Simulation summary

crystal  symmetry  method  result
ZrTa2NbB4  Pmm2  r2SCAN meta-GGA  nearest neighbours (B–B) 1.86 Å; nearest neighbours (Ta–B) 2.39 Å; nearest neighbours (Nb–B) 2.42 Å; nearest neighbours (Zr–B) 2.48 Å
monoclinic Na3Pu2SbTe6  C2/m  r²SCAN+rVV10  nearest neighbours (Sb–Te) 3.08 Å; nearest neighbours (Pu–Te) 3.14 Å; nearest neighbours (Na–Te) 3.20 Å
Ba3RhZn2  Pnma  r2SCAN meta-GGA  nearest neighbours (Rh–Zn) 2.58 Å; nearest neighbours (Ba–Rh) 3.21 Å; nearest neighbours (Ba–Zn) 3.23 Å
triclinic Mg2(SO3)(SO4)  P-1  r2SCAN meta-GGA  nearest neighbours (S–O) 1.45 Å; nearest neighbours (Mg–O) 1.96 Å
rhombohedral ZnPt3O8  R-3m  r²SCAN+rVV10  nearest neighbours (Pt–O) 1.98 Å; nearest neighbours (Zn–O) 2.08 Å
orthorhombic CrRh3Ga2  Cmmm  r2SCAN meta-GGA  nearest neighbours (Rh–Ga) 2.54 Å; nearest neighbours (Cr–Rh) 2.64 Å
Fr2PdSe2  Immm  r²SCAN+rVV10  nearest neighbours (Pd–Se) 2.51 Å; nearest neighbours (Fr–Se) 3.68 Å
monoclinic MgHf3P4  P2/c  r2SCAN meta-GGA  nearest neighbours (Mg–P) 2.60 Å; nearest neighbours (Hf–P) 2.61 Å
cubic Sr6UO8  Fm-3m  r²SCAN+U  nearest neighbours (U–O) 2.26 Å; nearest neighbours (Sr–O) 2.57 Å
monoclinic Sr5PdPt  P21/m  r2SCAN meta-GGA  nearest neighbours (Sr–Pt) 3.02 Å; nearest neighbours (Sr–Pd) 3.08 Å
rhombohedral Rb2CeCu3F12  R-3m  r²SCAN+U  nearest neighbours (Cu–F) 1.90 Å; nearest neighbours (Ce–F) 2.19 Å; nearest neighbours (Rb–F) 3.01 Å
hexagonal Ca5Pt3  P63/mcm  r2SCAN meta-GGA  nearest neighbours (Ca–Pt) 2.92 Å
monoclinic La3Cu2Ga4  Cm  r2SCAN meta-GGA  nearest neighbours (Ga–Ga) 2.56 Å; nearest neighbours (Cu–Ga) 2.58 Å; nearest neighbours (La–Cu) 3.02 Å; nearest neighbours (La–Ga) 3.02 Å
tetragonal MoPt3Zn2  P4/mmm  r2SCAN meta-GGA  nearest neighbours (Pt–Zn) 2.67 Å; nearest neighbours (Mo–Pt) 2.76 Å
HoICl2  C2/m  r²SCAN+rVV10  nearest neighbours (Ho–Cl) 2.62 Å; nearest neighbours (Ho–I) 3.00 Å
ScMg6Zn6  Immm  r2SCAN meta-GGA  nearest neighbours (Zn–Zn) 2.63 Å; nearest neighbours (Mg–Zn) 2.75 Å; nearest neighbours (Sc–Mg) 3.15 Å
InTi5S8  C2/m  r2SCAN meta-GGA  nearest neighbours (Ti–S) 2.39 Å; nearest neighbours (In–S) 3.36 Å
tetragonal Sc4Bi2O  I4/mmm  r2SCAN meta-GGA  nearest neighbours (Sc–O) 2.11 Å; nearest neighbours (Sc–Bi) 3.00 Å
monoclinic La4SnPSe2  P2/m  r²SCAN+rVV10  nearest neighbours (La–P) 3.04 Å; nearest neighbours (La–Se) 3.08 Å; nearest neighbours (La–Sn) 3.12 Å
monoclinic Cs6HBr2Cl3  C2/m  r²SCAN+rVV10  nearest neighbours (Cs–H) 3.35 Å; nearest neighbours (Cs–Cl) 3.42 Å; nearest neighbours (Cs–Br) 3.54 Å
rhombohedral CoRh2Ga4  R-3m  r2SCAN meta-GGA  nearest neighbours (Rh–Ga) 2.49 Å; nearest neighbours (Co–Ga) 2.58 Å
hexagonal La5YIn3  P63/mcm  r2SCAN meta-GGA  nearest neighbours (La–In) 3.22 Å; nearest neighbours (La–La) 3.55 Å; nearest neighbours (Y–Y) 3.55 Å
triclinic C12H10Cu3N36O2  P-1  r²SCAN+rVV10  nearest neighbours (O–H) 0.97 Å; nearest neighbours (N–H) 1.02 Å; nearest neighbours (N–N) 1.30 Å; nearest neighbours (C–N) 1.32 Å; nearest neighbours (Cu–N) 1.92 Å
hexagonal Ta4ZnGeC2  P-6m2  r2SCAN meta-GGA  nearest neighbours (Ta–C) 2.17 Å; nearest neighbours (Ta–Ge) 2.69 Å; nearest neighbours (Ta–Zn) 2.83 Å